Task: estimate the GGA-PBE result for Li2H2AsCl in Pmm2.
Answer: density 2.111 g/cm³, mean distance to the nearest neighbour 1.958 Å, lattice constant a 3.726 Å, lattice constant b 4.346 Å, lattice constant c 6.132 Å and mean distance from the As site to its first shell of neighbours 1.535 Å

Task: estimate the PET-OMAD-S (machine-learned potential) result for CdHg2Te3 in C2.
Answer: volume 30.1 Å³/atom